Calculated properties

1. low-density amorphous structure of InGaZnO4 at 5.24 grams per cubic centimetre, O atom (bonded to 2 In and 1 Zn; 3.30 Å from the defect) at an O vacancy holding one H (charge -1; as H on metal; the missing O was bonded to 2 Ga and 1 Zn; nearest metals Zn at 1.5 Å, Ga at 1.7 Å, Ga at 2.1 Å, In at 3.3 Å and In at 3.8 Å): LAK on r²SCAN geometries (remark: such values missed their lab check; a learned potential made the glass; metals trap two of the electrons, and in HSE06 such forms are almost never as stable as charge +1) quadrupole coupling C_Q of ¹⁷O 3.32 MHz